| Crystal | Space group | System | Method | Remark | Result |
|---|---|---|---|---|---|
| cubic InAs | F$\bar{4}$3m | Cd$_{In}$ defect, charge state -1, free-carrier scattering neglected | r2SCAN + T-matrix and Boltzmann transport | this method missed its lab check on dopants that give free carriers; the defect's scattering is probably a little low; the host's gap nearly or wholly closes in this functional | phononic thermal conductivity at 300 K with 1 × 10¹⁷ defects per cubic centimeter 24.2 W/(m K); phononic thermal conductivity at 300 K with 1 × 10¹⁸ defects per cubic centimeter 24.1 W/(m K); κ$_{lat}$(300 K) at a defect concentration of 1×10¹⁹ cm⁻³ 23.5 W/(m K); κ$_{latt}$(300 K) at a defect concentration of 1×10²⁰ cm⁻³ 19.8 W/(m K); lattice thermal conductivity (LTC) with 1 × 10^21 defects/cm^3 at T = 300 K 12.5 W/(m K) |
| reaction SiH3N(CH3)2* → N(CH3)2* + SiH3* on Ru/Si-terminated CsCl-type RuSi(110) precovered with 7.2 Cl per nm² | - | supercell area of 0.97 nm² | rev-vdW-DF2 | this method missed its lab check on clean surfaces' barriers; the barrier may be too high, as the path starts above the reactants' lowest state; the layer rearranges into a higher form than its reference, and a lower one may exist; only an estimate, as no saddle converged | transition-state level on the energy profile, with the gas-phase reactant as zero 1.57 eV; transition-state energy relative to that on the clean surface, both referenced to the gas phase 2.56 eV |